First-principles data

Compound	Symmetry	Method	Shear modulus [GPa]	Young's modulus [GPa]
ordered Mg0.8Zn0.2O	P-1, triclinic	r2SCAN	119	290
Ga11Li5Sb6SiSe9S3	P1, triclinic	r2SCAN+rVV10	24	61
gadolinium gallium telluride Gd4GaTe3	P2/c, monoclinic	r2SCAN	34	86
Mn3Al2B2	Cmmm	r2SCAN	98	231
LaBi8Fe7B16O48	R-3, rhombohedral	r2SCAN+U	60	157
TaRu3 intermetallic	P-6m2, hexagonal	r2SCAN	60	169
Cu5SeS2	Cmc2_1, orthorhombic	r2SCAN	18	49
silver copper zinc oxide AgCu4ZnO8	Cm, monoclinic	r2SCAN	55	148
CuMgO4H4	C2/c, monoclinic	r2SCAN+U+rVV10	19	49
copper(II) chromate	Cmcm, orthorhombic	r2SCAN+U	41	106
Ti5Ag4 intermetallic	P4/nmm, tetragonal	r2SCAN	46	121
MnNiRh2Ga2	Immm	r2SCAN	65	174